DFT results

CsNaCrCl6 [P312], on the lattice of CsNaMoCl6 | MVS | density of states N(E) averaged over approximately EF ± 0.2 eV: 0.913 states/eV per atom | spin polarisation near the Fermi level: 95.68 % | largest local magnetic moment (spin contribution): 2.473 μ_B
TiNbAu [P4/nmm, tetragonal], uniaxial strain ε = +2.4% along [100] | PBEsol | density of states N(E) averaged over approximately EF ± 0.2 eV: 0.913 states/eV per atom | strain-induced change in total energy: 3.655 meV per atom | uniaxial normal stress (compression negative): 3.108 GPa
Co4HfNbSi4 [Cmmm, orthorhombic], uniaxial strain ε = +1.6% along [100] | rSCAN | density of states N(E) averaged over approximately EF ± 0.2 eV: 0.452 states/eV per atom
Ba2Al7Si [P-4m2, tetragonal] | PBEsol | density of states N(E) averaged over approximately EF ± 0.2 eV: 0.227 states/eV per atom | Hill shear modulus: 33.61 GPa | modulus of elasticity (Hill average): 84.18 GPa | C11: 86.10 GPa | C12: 40.09 GPa | C13: 37.08 GPa
L11-ordered AuCu | r2SCAN | density of states N(E) averaged over approximately EF ± 0.2 eV: 0.291 states/eV per atom | avg. Fermi velocity vF: 11.70 10⁵ m/s | isotropically averaged Drude plasma energy: 8.673 eV | ab-plane unscreened plasma frequency: 8.725 eV | intraband plasma energy for polarisation parallel to the c axis: 8.568 eV | direction-averaged ρλ: 8.047 10⁻¹⁶ Ω m²
Cu3Sn [P63/mmc], +1.5% biaxial strain in the (11-20) plane | LDA+SOC (remark: doubtful) | density of states N(E) averaged over approximately EF ± 0.2 eV: 0.283 states/eV per atom
LuAsTe [P4/nmm] | BEEF-vdW | density of states N(E) averaged over approximately EF ± 0.2 eV: 0.360 states/eV per atom
WPtAg [P4/nmm, tetragonal], +2.4% (001) biaxial strain | HSEsol | density of states N(E) averaged over approximately EF ± 0.2 eV: 0.337 states/eV per atom | strain-induced change in total energy: 19.57 meV per atom | average in-plane stress (σxx + σyy)/2 (tensile > 0): 8.501 GPa
In3AuBi4 [I-42m, tetragonal] | PBEsol | density of states N(E) averaged over approximately EF ± 0.2 eV: 0.516 states/eV per atom | Hill shear modulus: 4.23 GPa | modulus of elasticity (Hill average): 12.25 GPa | C11: 40.03 GPa | C12: 38.58 GPa | C13: 37.98 GPa
Ru2NiAl3 [P-3m1] | LDA | density of states N(E) averaged over approximately EF ± 0.2 eV: 0.235 states/eV per atom
Mn2RhB2 [Cmmm, orthorhombic], sheared by +4.5% between the [010] and [001] axes | vdW-DF-cx | density of states N(E) averaged over approximately EF ± 0.2 eV: 0.694 states/eV per atom | spin polarisation near the Fermi level: -11.23 % | largest local magnetic moment (spin contribution): 2.543 μ_B
GaPTe2 [R-3m, rhombohedral] | PBEsol | density of states N(E) averaged over approximately EF ± 0.2 eV: 0.238 states/eV per atom | avg. Fermi velocity vF: 5.633 10⁵ m/s | Hill shear modulus: 34.07 GPa | modulus of elasticity (Hill average): 83.95 GPa | C11: 98.39 GPa | C12: 18.38 GPa
Al4BiSb3 [I4mm, tetragonal] | v2-sregTM | density of states N(E) averaged over approximately EF ± 0.2 eV: 0.191 states/eV per atom
Mg2Sn3 [R-3m], on the lattice of Mg2In3 | PBEsol (remark: doubtful) | density of states N(E) averaged over approximately EF ± 0.2 eV: 0.491 states/eV per atom
Zr5In [P-62m, hexagonal] | r2SCAN | density of states N(E) averaged over approximately EF ± 0.2 eV: 0.764 states/eV per atom | isotropically averaged Drude plasma energy: 2.509 eV | ab-plane unscreened plasma frequency: 2.344 eV | intraband plasma energy for polarisation parallel to the c axis: 2.809 eV | direction-averaged ρλ: 22.41 10⁻¹⁶ Ω m² | resistivity–mean free path product in the basal plane: 24.51 10⁻¹⁶ Ω m²
NbWIrCu [Pmm2] | HISS | density of states N(E) averaged over approximately EF ± 0.2 eV: 0.452 states/eV per atom | avg. Fermi velocity vF: 5.554 10⁵ m/s
Ti2C [P42/mnm] | SCAN | density of states N(E) averaged over approximately EF ± 0.2 eV: 0.616 states/eV per atom
β-MoGe2 [I4/mmm, tetragonal], uniaxial strain ε = -2.4% along [100] | r2SCAN | density of states N(E) averaged over approximately EF ± 0.2 eV: 0.191 states/eV per atom | avg. Fermi velocity vF: 4.121 10⁵ m/s | strain-induced change in total energy: 8.433 meV per atom | uniaxial normal stress (compression negative): -7.329 GPa
Ti4AgAl3 [I4/mmm, tetragonal] | HISS | density of states N(E) averaged over approximately EF ± 0.2 eV: 0.630 states/eV per atom
KCsAl2Si2 [P4mm] | rSCAN | density of states N(E) averaged over approximately EF ± 0.2 eV: 0.104 states/eV per atom
SnGe [P4/nmm, tetragonal] | r2SCAN | density of states N(E) averaged over approximately EF ± 0.2 eV: 0.447 states/eV per atom | avg. Fermi velocity vF: 11.65 10⁵ m/s
ZrTi2AgN [P4/mmm], +2% uniaxial strain along [110], other dimensions held | r2SCAN | density of states N(E) averaged over approximately EF ± 0.2 eV: 0.793 states/eV per atom | strain-induced change in total energy: 5.313 meV per atom | uniaxial normal stress (compression negative): 5.514 GPa
WO2 [Fm-3m, cubic], external pressure of 15 GPa | WC | density of states N(E) averaged over approximately EF ± 0.2 eV: 1.352 states/eV per atom | avg. Fermi velocity vF: 2.201 10⁵ m/s
Ni2InSn [Cmcm, orthorhombic] | HISS | density of states N(E) averaged over approximately EF ± 0.2 eV: 0.192 states/eV per atom
Rh2Sn3Pb [Fmm2, orthorhombic] | HSE06 | density of states N(E) averaged over approximately EF ± 0.2 eV: 0.317 states/eV per atom | Hill shear modulus: 49.14 GPa | modulus of elasticity (Hill average): 129.5 GPa | ν (Hill average): 0.317 | longitudinal wave speed cL in a polycrystal: 4.155 km s⁻¹ | shear sound speed (polycrystalline): 2.149 km s⁻¹
Fe5Ni [P4/mmm], +3% uniaxial strain along [001], other dimensions held | HSE06 (remark: not the ground state) | density of states N(E) averaged over approximately EF ± 0.2 eV: 0.402 states/eV per atom | spin polarisation near the Fermi level: -40.08 % | largest local magnetic moment (spin contribution): 3.256 μ_B | strain-induced change in total energy: 7.121 meV per atom | uniaxial normal stress (compression negative): 6.068 GPa
RuPt [P-6m2, hexagonal] | LDA+SOC | density of states N(E) averaged over approximately EF ± 0.2 eV: 1.273 states/eV per atom | avg. Fermi velocity vF: 3.637 10⁵ m/s
LaRu2SiAs [I4mm] | optB88-vdW | density of states N(E) averaged over approximately EF ± 0.2 eV: 0.443 states/eV per atom
Y2NiZn [P4/mmm, tetragonal] | rMS-RPBEl | density of states N(E) averaged over approximately EF ± 0.2 eV: 0.608 states/eV per atom | avg. Fermi velocity vF: 4.710 10⁵ m/s
CoAgInSe3 [Cm, monoclinic] | PBEsol+SOC (remark: not the ground state) | density of states N(E) averaged over approximately EF ± 0.2 eV: 0.329 states/eV per atom | largest local magnetic moment (spin contribution): 2.201 μ_B | maximum absolute local orbital moment: 0.183 μ_B
HfNi2As2 [P-3m1] | vdW-DF3-opt2 | density of states N(E) averaged over approximately EF ± 0.2 eV: 0.583 states/eV per atom
KNaLiSb [R3m, rhombohedral], constrained to the KNaLiAs lattice | PBEsol+D3(BJ) | density of states N(E) averaged over approximately EF ± 0.2 eV: 0.064 states/eV per atom